Pt3Ru, film, in (110) orientation,, about 10 Å thick ({100} on the underlying cubic axes), with Pd for the outermost Pt
functional: r2SCAN
magnetic moment: 0.22 Bohr magnetons per atom

Al2NiO4 (Fd-3m)
functional: r2SCAN+rVV10
maximum spin magnetic moment on a single atom: 1.625 μB

CaCdPH (P63mc)
functional: r2SCAN+D3(BJ)-ATM
remark: doubtful: it includes the strain energy of another functional's geometry
formation energy per atom: -0.71 eV atom⁻¹

Al5Ni2La (010) surface (Immm), 7.0 Å film
functional: SG4
remark: doubtful: it includes the strain energy of another functional's geometry
surface energy γ: 1.81 J/m^2

ZnFeTa4 (101) surface (P4/mcc), 5.8 Å film
functional: r2SCAN
D(E) averaged from about 0.2 eV below to about 0.2 eV above EF: 1.012 states/eV per atom

GaCuPt2 (100) surface (I4/mmm), 9.9 Å film
functional: optB86b-vdW
remark: doubtful
D(E) averaged from about 0.2 eV below to about 0.2 eV above EF: 0.409 states/eV per atom

CsCl-type CoSi (Pm-3m), W substituting for Co, 12.5% W
functional: r2SCAN+rVV10
D(E) averaged from about 0.4 eV below to about 0.4 eV above EF: 0.303 states/eV per atom
near-EF spin polarization: 4.86 %
total spin magnetic moment of the cell: 5.121 μB
maximum spin magnetic moment on a single atom: 0.972 μB

InIrY2 (110) surface (P4/mmm), 7.3 Å film
functional: BEEF-vdW
vacuum work function: 3.72 eV

BiCuPd14 (Amm2), neutral V_Pd center (site 3 of 7), 32-atom cell
functional: HSE06
D(E) averaged from about 0.4 eV below to about 0.4 eV above EF: 0.928 states/eV per atom

2H-NbSe2 (P63/mmc), Sc substituting for Nb, 25% Sc
functional: rVV10
D(E) averaged from about 0.4 eV below to about 0.4 eV above EF: 0.806 states/eV per atom

Zn4Ag3MgBa2 (P-4m2)
functional: MGGAC
D(E) averaged from about 0.4 eV below to about 0.4 eV above EF: 0.568 states/eV per atom

Ru2LaGe2 (100) surface (I4/mmm), 8.5 Å film
functional: HSE12s
D(E) averaged from about 0.2 eV below to about 0.2 eV above EF: 0.678 states/eV per atom

Sc2SbTe (R-3m), (11-20) surface, 4.1 Å film
functional: HISS
D(E) averaged from about 0.2 eV below to about 0.2 eV above EF: 0.659 states/eV per atom

HfTiB4 (I-4m2), Nb substituting for Ti, 1 in 9
functional: MS-PBEl
remark: doubtful: it includes the strain energy of another functional's geometry
substitution energy: 0.52 eV

Bi2Si3O9 (P63/m), S_O center (next to 2 Si), 1 in 18
functional: HSE06
remark: doubtful: it includes the strain energy of another functional's geometry
substitution energy: 4.01 eV

ZnPS3 (P-1), sheet, 1 layer
functional: rVV10
remark: doubtful
hole effective mass (harmonic mean over directions): 0.824 m_e